DFT results

rev-vdW-DF2 predicts that Mo3NbTe8 in P-6m2, #187 has a theoretical density of 7.564 g cm⁻³, an average nearest-neighbor distance ⟨dNN⟩ of 2.750 Å, an a of 3.567 Å and an average Nb-site bond length (6 nearest neighbors) of 2.788 Å.